First-principles data

## Zn<sub>2</sub>ScSbO<sub>6</sub> (R3)
SCAN+rVV10 results
computed band gap: 3.19 eV